DFT results

1. Sr3OsO6 (P-1): r²SCAN minimum osmium–oxygen bond distance d_min 1.91 Å, minimum strontium–oxygen bond distance d_min 2.38 Å
2. tetragonal MgInGaSe4 (I-4, No. 82): r²SCAN and r²SCAN+rVV10 (remark: signs depend on the cell's orientation) r41 3.62 pm/V, r63 3.04 pm/V, r13 0.25 pm/V, r51 -0.03 pm/V